| Compound | Space group | System | Functional | Remark | Result |
|---|---|---|---|---|---|
| isolated system of one neutral selenium atom and one neutral indium atom | - | lowest electronic state found, relative to the separate atoms | scalar-relativistic PBE0 | not checked against measurements | interaction energy at a separation of 1.4 Å 30.62 eV; interaction energy at a separation of 1.5 Å 19.10 eV; interaction energy at a separation of 1.6 Å 11.32 eV; interaction energy at a separation of 1.8 Å 2.520 eV; interaction energy at a separation of 2 Å -1.290 eV; interaction energy at a separation of 2.2 Å -2.689 eV |
| low-density a-InGaZnO4 model with ρ = 5.53 g·cm⁻³ | - | In atom (with a share of the trapped electrons; neighbours O at 2.11 and 2.26 Å; nearest metal Ga at 2.91 Å; 2.31 Å from the defect) at an O vacancy holding one H (charge -1; as H on metal; the missing O was bonded to 1 In, 1 Ga and 2 Zn; nearest metals Zn at 1.9 Å, Ga at 1.9 Å, In at 2.3 Å, Zn at 2.4 Å and Ga at 3.5 Å) | HSE06 on r²SCAN geometries | such values missed their lab check, which had only other elements; a learned potential made the glass; it may ionize in a larger cell; metals trap two of the electrons, and in HSE06 such forms are almost never as stable as charge +1; the sign means little, as η is near 1 | ¹¹⁵In nuclear quadrupole coupling constant (C_Q) -433 MHz; ηQ 0.91 |
| Ru(0001)-(2×2) with 0.25 ML of O in hcp sites | - | Ga atom (bonded to 3 C, and to O of the surface) of intact adsorbed GaMe3, coverage 0.99 per nm² | RPBE ΔSCF on r²SCAN+rVV10 geometries | not checked against measurements; at best metastable, as a reacted form is lower | core-level Ga 2p3/2 binding-energy shift (relative to Ga bonded to 3 C in gaseous GaMe3, after adding the adsorbate-free surface's work function) -2.05 eV |
| gas-phase addition Ta((CH3)3CN)(N(CH3)2)3 + HI → Ta((CH3)3CNH)(N(CH3)2)3I | - | - | PW6B95-D3(BJ)//ωB97X-D3(BJ) | not checked against measurements | molar reaction enthalpy ΔrH at T = 298 K -143.9 kJ/mol |
| interstitial Pb solute atom in organically modified silicate glass (SiCOH) with two methyl groups to every three Si | - | charge +2, Fermi level at mid-gap, mean over cells' lowest sites | HSE06 on r²SCAN geometries | not checked against measurements; the glass is a bond-switching model | solution energy relative to a free Pb atom 0.15 eV |
| Si(111), with one OH on each top Si atom | - | reaction O-H* + HfCl4 → O-HfCl3* + HCl (first ligand exchange), 1.15 nm² cell | HSE06-D3(BJ)//r²SCAN+rVV10 | r2SCAN+rVV10 missed its lab check on barriers; the saddle covers only part of the step | Ea from the adsorbed state 0.26 eV; apparent activation energy (TS relative to the separated reactants) -0.91 eV; reverse barrier from an intermediate 0.36 eV; overall energy barrier including desorption (largest rise from any state to a later one) 0.26 eV |
| (001) facet of SnF4 | - | ligand transfer F* + SiHCl(CH3)2 → Cl* + SiHF(CH3)2, which hands Cl to a top Sn atom (originally bonded to 6 F), 1.65 nm² cell | transition-state theory on rev-vdW-DF2//r²SCAN+rVV10 | r2SCAN+rVV10 missed its lab check on barriers; a higher saddle may lie on the way | log10 r (r in s⁻¹ per free site) from the gas phase at 1 Torr, 150 °C -2.9; log10 r (r in s⁻¹ per free site) from the gas phase at 1 Torr, 250 °C -2.4; log10 r (r in s⁻¹ per free site) from the gas phase at 1 Torr, 350 °C -2.0; log10 k_ads→TS (s⁻¹) at 150 °C, adsorbed state as reactant 3.6; log10 k_ads→TS (s⁻¹) at 250 °C, adsorbed state as reactant 5.3; log10 k_ads→TS (s⁻¹) at 350 °C, adsorbed state as reactant 6.5 |
| sapphire (Al2O3) | - | complex of chlorine incorporated on the oxygen sublattice and a vacancy on the aluminum sublattice, charge -1, spin 1/2, about C1 symmetry, nucleus: O with 3 Al at 1.88 to 1.95 Å, with the most spin | HSE06 | - | ¹⁷O principal hyperfine coupling constant (smallest in magnitude) 62.9 MHz; ¹⁷O A-tensor eigenvalue of intermediate magnitude 63.3 MHz; ¹⁷O A-tensor eigenvalue of largest magnitude -301 MHz; A_iso^core(¹⁷O) 102 MHz |
| gaseous IrOBr2⁺ | - | singlet, cation of: dibromooxoiridium | ωB97M-V//ωB97X-D3(BJ) | - | triplet energy relative to the singlet (without ZPE) 0.17 eV |
| α-cristobalite SiO2(101) terminated by 4.9 non-geminal single silanol groups per nm² | - | reaction O-Hf(NEtMe)3* + H2 → O-HfH(NEtMe)2* + HNEtMe (co-reactant's ligand exchange; following O-H* + Hf(NEtMe)4 → O-Hf(NEtMe)3* + HNEtMe; the grafted Hf is bonded to one O and one OH of the surface), 1.63 nm² cell | RPBE//r²SCAN+rVV10 | r2SCAN+rVV10 missed its lab check on barriers; a lower path may exist | Ea from the adsorbed state 1.10 eV; apparent activation energy (TS relative to the separated reactants) 1.13 eV; reverse activation energy from the adsorbed products 1.04 eV; overall energy barrier including desorption (largest rise from any state to a later one) 1.13 eV |
| amorphous In-Ga-Zn oxide (In:Ga:Zn = 2:3:1) | - | O atom (bonded to 1 In and 3 Zn at 1.97 to 2.34 Å), defect-free, quenched sample 2 | r2SCAN | such values missed their lab check; a learned potential made the glass | C_Q(¹⁷O) -3.01 MHz; ηQ 0.43 |
| β-Ga2O3 | #12 | copper interstitial defect, charge +1, no free-carrier scattering, 1e20 defects/cm³, averaged over directions | r²SCAN + T-matrix and Boltzmann transport | this method missed its lab check on dopants that give free carriers; the defect's scattering is probably a little low; probably a little high, from the phonon mesh | suppression of the phonon thermal conductivity at 300 K 17 %; defect contribution to the thermal resistivity at 300 K 11 m K/kW |
| aqueous reaction with reactants NH3 and Ge(OH)2(SiH3)2 and products Ge(OH)2(NH2)(SiH3) and SiH4 | - | undissociated molecules at 1 mol/L in pure water, no explicit solvent | ωB97M-V/SMD//B3LYP-D4 | checked against only a few measurements | reaction Gibbs energy ΔrG at 25 °C -13.7 kJ/mol; electronic reaction energy ΔE -6.6 kJ/mol |
| I adlayer on PtSi(011) with Si termination, indexed with b < a < c | - | 1.58 nm² cell | rev-vdW-DF2 | - | work function at a coverage of 7.6 per nm² 4.96 eV; q_Bader per adsorbate (average, 7.6 nm⁻²) -0.31 e; work function at a coverage of 10.1 per nm² 4.72 eV; q_Bader per adsorbate (average, 10.1 nm⁻²) -0.16 e |
| NbN | P-6m2 | Al migration by the vacancy mechanism, on Nb's site, paired with a vacancy of Nb | r2SCAN | not checked against measurements; activation energies built on it missed their lab check | in-plane migration barrier, (001) plane 2.70 eV; Em (3D), upper bound 3.64 eV; energy of the highest solute–vacancy exchange transition state above the lowest-energy solute–vacancy pair 1.03 eV |
| Rh(C2H5)F5* + H* → RhF5* + C2H6* step on the (111) surface of Rh | - | - | harmonic transition-state theory on rev-vdW-DF2 | this method missed its lab check on barriers; only an estimate, as no saddle converged | 200 °C forward rate constant per site at unit coverages, log10(k/s⁻¹) -1.5; 300 °C forward rate constant per site at unit coverages, log10(k/s⁻¹) 1.1; 400 °C forward rate constant per site at unit coverages, log10(k/s⁻¹) 2.9; log10 of the reverse rate constant in s⁻¹ at 300 °C, per site at unit coverages -3.1 |
| CH2NH(ads) → CHNH(ads) + H(ads) on Si-terminated CoSi2(111) | - | - | harmonic transition-state theory on r²SCAN+rVV10//rev-vdW-DF2 | the same calculation in rev-vdW-DF2 missed its lab check on barriers | log10 of the rate constant of the forward reaction in s⁻¹ at 200 °C 4.7; log10 of the rate constant of the forward reaction in s⁻¹ at 300 °C 6.2; log10 of the rate constant of the forward reaction in s⁻¹ at 400 °C 7.3; log10 of the reverse rate constant in s⁻¹ at 300 °C, per site at unit coverages 4.8; log10 of the reactive sticking coefficient at 300 °C 0.0 |
| tetragonal Ti2N | #136 | titanium diffusion via vacancies, self-diffusion | PBEsol on r²SCAN geometries | not checked against measurements; activation energies built on it missed their lab check | barrier to long-range 3D migration 2.37 eV |
| wurtzite AlN with 8.33% In on the cation sublattice | - | (0001) film at -1% biaxial strain, one quasi-random Al44In4N48 cell | LDA | not checked against measurements | c-axis longitudinal speed of sound under open-circuit conditions 10.35 km s⁻¹ |
| B substituting for one Si atom in the top layer of the Co/Si-terminated CoSi(100) surface | - | - | RPBE on rescaled rev-vdW-DF2 geometries | the same calculation in rev-vdW-DF2 missed its lab check on pure metals | ΔE_seg (this site minus the equivalent site at 4.4 Å depth) -0.20 eV |
| tetragonal (P42/nmc) ZrO2:La with La at a cation-site fraction of 6.25% and compensating V_O at an O-site fraction of 1.56% | - | clamped to the polar phase's (111) plane at -1% biaxial strain, in its own lowest orientation, one quasi-random Zr30La2O63 cell | r²SCAN+rVV10 | not checked against measurements | smallest pseudocubic lattice constant 5.114 angstrom; intermediate pseudo-cubic cell parameter 5.118 angstrom; longest edge of the pseudocubic cell 5.229 angstrom |
| Cu2O(100) with 5.6×10¹⁴ cm⁻² bridging OH (copper native oxide model) | - | HfCl4 adsorbed on a full inhibitor layer of 3-hexyne (bound by hexyne + H* → C6H11*; 2.8 per nm²), 1.43 nm² cell | transition-state theory on r²SCAN+rVV10 | not checked against measurements; it binds more strongly between the inhibitors; with estimated vibrations | common logarithm of k_des in s⁻¹ for the molecularly adsorbed species leaving intact at 150 °C 0.0 |
| 4H-SiC(0001) with bilayer-height steps and H termination away from the reaction site | - | reaction CH3* → CH2* + H* (decomposition of an adsorbed fragment; the group's H moves to a surface C atom that is two bonds from its site) at two neighbouring atoms of a step's edge (C-CH3 and bare C), 2.62 nm² cell | transition-state theory on ωB97M-V//r²SCAN+rVV10 | r2SCAN+rVV10 missed its lab check on barriers | log10 of the rate coefficient for crossing the barrier, in s⁻¹, at 1100 °C 7.8; log10 of the rate coefficient for crossing the barrier, in s⁻¹, at 1350 °C 8.6; log10 of the rate coefficient for crossing the barrier, in s⁻¹, at 1600 °C 9.2 |
| amorphous mixed oxide of indium, gallium and zinc in the atomic proportions 2:1:2 | - | O atom (bonded to 2 In and 1 Ga; 1.52 Å from the defect) at interstitial H (charge +1; as a hydroxyl; nearest metals Ga at 2.3 Å, Ga at 2.3 Å, Zn at 2.7 Å, In at 2.8 Å and Zn at 3.0 Å) | LAK on r²SCAN geometries | such values missed their lab check; a learned potential made the glass | C_Q(¹⁷O) 3.51 MHz |